## Si vacancy with added 3 H near the interface of pseudomorphic Si0.75Ge0.25 on Si(001), d_int = 3.4 Å (in Si, from interface #1)
TASK results
remark: one site in one model; one charge is only metastable; the same calculation in HSE06 missed its lab check
thermodynamic charge transition level ε(+1/0) referenced to the Si0.75Ge0.25 valence band maximum: -0.23 eV